[harmonic transition-state theory on RPBE//rev-vdW-DF2] the reaction Ru(EtCp)(dmpd)* → Ru(EtCp)* + dmpd* on Ru(0001) precovered with 3.8 NH per nm², 1.59 nm² cell, dmpd: 2,4-dimethylpentadienyl (remark: the barrier may be too high, as the path starts above the reactants' lowest state; the path may rise further; only an estimate, as no saddle converged; may be too fast, as any rise to the separated fragments isn't counted): log₁₀ of the reaction probability per gas-surface collision at 300 °C, without blocking by the layer = -35.5
[optB88-vdW//rev-vdW-DF2] reaction AlH3(N(CH3)3)* → AlH2(N(CH3)3)* + H* on Al-terminated Al3Ta(110) precovered with 3.6 N(CH3)2 per nm², 1.4 nm² cell (remark: the same calculation in rev-vdW-DF2 missed its lab check on clean surfaces' barriers; an adsorbed state may be short-lived; the layer rearranges into a higher form than its reference, and a lower one may exist; only an estimate, as no saddle converged): intrinsic activation energy of the surface step, from the adsorbed reactant = 0.03 eV
[r2SCAN+rVV10] a-LaAlO3, reaction Al-O + H2 → Al-H + H-O of one molecule with one Al-O bond, lowest found in a search over such bonds (remark: barely checked against measurements; a learned potential made the glass; probably about 0.2 eV too low, to judge by coupled cluster on molecules; the search is unsure in glasses with a metal; the molecule may have easier ways to react; the attacked bond doesn't fully break): energy of the transition state with respect to the separated reactants (free molecule and glass) = 0.89 eV
[ωB97M-V/C-PCM//B3LYP-D4] aqueous cleavage of the Si-H bond of Si(OH)-H on an edge of a ten-atom cage cut from silicon and capped with H, as on a (100) face (a cluster model of silicon) by water (helped by NH3), 3 further explicit waters, etchant at 1 mol/L, associative path (remark: this method missed its lab check; the change with temperature is unreliable; rough, as its top isn't a saddle): log10 of the Eyring rate constant per bond (s⁻¹) at 80 °C and 1 M etchant = -0.8
[r2SCAN+rVV10] one In atom on free-standing monolayer h-BN with a single B vacancy, at 4% biaxial tension (remark: not checked against measurements; leaving the opening costs more): out-of-plane migration barrier through the layer from the landing site = 0.26 eV
[rev-vdW-DF2] solid Ru(C20H28) (C20H28 has SMILES CC(C)(C)C([c-]1cccc1)C([c-]1cccc1)C(C)(C)C), molecular crystal, space group P21212, 2 formula units per primitive cell, an ordered model of a disordered crystal (remark: this method missed its lab check on differences between like compounds): zero-point energy contribution to the sublimation enthalpy = -2.1 kJ/mol
[r2SCAN ΔSCF on r2SCAN+rVV10 geometries] bare Co(0001), surface Co atom (bonded to 9 Co, and to Cl and Sn of the adsorbate; 0.1 Å above the adsorbate-free surface's top heavy atom) beside reacted SnCl4 (split into Sn (on Co) and 4 × Cl (on Co)), coverage 1.19 per nm² (remark: its lab check passed, but had no case like this; other products may be lower; about the mean of a spin-split line): ΔBE(Co 2p3/2) vs. the substrate peak = -0.14 eV, initial-state contribution to the Co 2p3/2 core-level shift relative to the substrate peak = -0.15 eV, final-state contribution to the Co 2p3/2 core-level shift relative to the substrate peak = 0.01 eV
[r2SCAN molecular dynamics] bare Ge(111), with adatoms and rest atoms (2×2), recoil ejection of Ge from the surface, kick along the outward normal to the Ge atom, which has 4 Ge-Ge bonds to the surface and is outermost, 1.66 nm² cell at 0 K, one trajectory after a recoil of 5.939 eV: peak retarding force on the recoiling germanium atom = 2.82 eV/Å, displacement of Ge along the outward surface normal at the maximum restoring force = 0.83 Å, ejection angle from the surface normal as the Ge clears the surface = 1 deg, surface-parallel component of the Ge kinetic energy at escape = 0.00 eV, kinetic energy E_k of the slab as the germanium atom comes free of the surface = 0.59 eV, greatest atomic displacement in the substrate at the instant the recoiling Ge escapes = 0.71 Å
[DFT-r2SCAN] interstitial H in amorphous In-Sn-Zn oxide (In:Sn:Zn = 4:1:1), 150-atom sample no. 3 (remark: a learned potential made the glass; not checked against measurements; the RPA puts such levels lower in energy; the trap may ionise in a larger cell): thermodynamic (+1/-1) level measured downwards from the conduction band minimum, with the site optimized separately for each charge state = -1.17 eV
[DFT-r2SCAN] CdTe (F-43m) with I on 1.56% of the Te sites (2.3×10²⁰ cm⁻³), periodic array of neutral dopants, at the undoped r2SCAN+rVV10 lattice, no spin-orbit coupling (remark: the same calculation in HSE06 missed its lab check): calculated E_g(doped) − E_g(undoped), taken between host-like band edges = -0.007 eV
[transition-state theory with Eckart tunneling on r2SCAN-D4//ωB97X-D3(BJ)] gas-phase conversion of Hf(CH3O)2(NH2)2 to Hf(CH3O)(NH2)3 via protonolysis by NH3 with release of CH3OH (remark: the same calculation in ωB97M-V missed its lab check on rates): log10 rate constant (cm3 molecule-1 s-1, 100 °C, high-P limit) = -19.5, log10 rate constant (cm3 molecule-1 s-1, 200 °C, high-P limit) = -17.1, log10 rate constant (cm3 molecule-1 s-1, 300 °C, high-P limit) = -16.0, log10 rate constant (cm3 molecule-1 s-1, 400 °C, high-P limit) = -15.5
[r2SCAN+rVV10//rev-vdW-DF2] elementary step *CH + *O → *C + *OH over Rh(100) (remark: not checked against measurements): ΔE of reaction with adsorbates at infinite separation = -0.28 eV